According to r2SCAN+D3(BJ), a 2D slab of monoclinic ordered In$_{0.5}$Ga$_{0.5}$Se (Cm) (N = 3 layers) (remark: doubtful) has an ionisation energy of 5.32 eV.